When Ru on In's site in bixbyite In2O3 (space group Ia-3) (charge +2, spin 3/2, on the In site with 6 O at a mean 2.18 Å, about S6 symmetry, nucleus: In with 6 O at 2.17 to 2.23 Å, 5.08 Å from the atom with the most spin, mean of 6 alike) is calculated with PBEsol on HSE06 geometries (remark: the isotropic part lacks core polarization), the ¹¹⁵In isotropic hyperfine constant is -2.26 MHz and the anisotropic ¹¹⁵In hyperfine interaction constant b (A∥ = a + 2b) is 0.09 MHz.
We ran PBEsol on HSE06 geometries on a v(Ga) center in monoclinic InGaZnO₄ (space group P2/m, No. 10) (Ga and Zn ordered in rows, charge -2, spin 1/2, about Cs symmetry, nucleus: In with 6 O at 2.09 to 2.25 Å, 4.81 Å from the atom with the most spin, mean of 2 alike) (remark: this charge is never the stable one; a lower, rearranged state exists; the state is in doubt; the isotropic part lacks core polarization) and found that its ¹¹⁵In isotropic hyperfine constant is -26.3 MHz and its anisotropic ¹¹⁵In hyperfine interaction constant b (A∥ = a + 2b) is 0.84 MHz.